Computed values

Calculations on monoclinic Pb2SrGeTe4 (P2/m) with r2SCAN shifted to the HSE06 gap + spin-orbit coupling yield a long-wavelength refractive index of 4.59, a high-frequency dielectric constant ε∞ of 21.0, an index of refraction at 589 nm of 4.52, a long-wavelength birefringence of 0.121, a Δn(589 nm) of 0.468 and a threshold energy for direct absorption of 1 per micrometer of 0.60 eV.
With r2SCAN + spin-orbit coupling, we obtain for orthorhombic AlBa3F9 (Pnma) a band gap Eg including spin-orbit coupling (r2SCAN) of 7.68 eV.
With DFT (r2SCAN), we obtain for tetragonal PtNiMn6 (P4/mmm) a formation energy from the elements of -0.30 eV atom⁻¹.
With r2SCAN+rVV10, we obtain for hexagonal NaK5P2 (P63/mmc) an E_hull of 57 meV per atom, an E_coh per atom of 1.94 eV atom⁻¹ and a density of 1.68 g cm⁻³.
With r2SCAN+rVV10, we obtain for rhombohedral CdNa4P2 (R-3m) a hole effective mass in the ab plane of 1.3 m₀ and a c-axis hole mass mh,c of 1.9 m₀.
With hybrid DFT (HSE06), we obtain for K2SnS3 (P-1) a computed bandgap of 3.38 eV.
Calculations on trigonal CaTlRbBr6 (P-31c) with hybrid DFT (HSE06) yield a computed bandgap of 2.83 eV.
Calculations on tetragonal PtAsBr (P42/mmc) with r2SCAN+rVV10 yield a magnitude of the Br quadrupole coupling constant of 227 MHz and a highest-frequency Br NQR line of 119 MHz.